DFT results

[r²SCAN] monoclinic gallium oxide, Fe_Ga, octahedrally coordinated Ga site, +1 charge state, spin with 2 unpaired electrons: on-site spring constant k_min of iron in the most compliant direction = 25.9 eV/Å², middle eigenvalue of the on-site force-constant matrix of Fe = 28.9 eV/Å², on-site force constant of Fe along the stiffest direction = 31.0 eV/Å²